{"formula": "Sc₂NiRh intermetallic", "sg": "#225", "xc": "DFT (r2SCAN)", "bulk modulus [GPa]": 132}
{"formula": "CdSO₄·H₂O", "sg": "#14", "xc": "DFT (r2SCAN)", "bulk modulus [GPa]": 41}
{"formula": "K₂S₂O₇", "sg": "#15", "xc": "DFT (r2SCAN)", "bulk modulus [GPa]": 27}
{"formula": "NbPtZn intermetallic", "sg": "#194", "xc": "DFT (r2SCAN)", "bulk modulus [GPa]": 204}
{"formula": "Co₃Ir₅ intermetallic", "sg": "#15", "xc": "DFT (r2SCAN)", "bulk modulus [GPa]": 295}
{"formula": "C12H16I3KMnO15", "sg": "P1", "xc": "r²SCAN+U+rVV10", "bulk modulus [GPa]": 22}
{"formula": "thallium bismuth telluride (TlBiTe₂)", "sg": "#166", "xc": "r²SCAN+rVV10", "bulk modulus [GPa]": 35}
{"formula": "Cu2HgSiS4", "sg": "Pmn21", "xc": "DFT (r2SCAN)", "bulk modulus [GPa]": 80}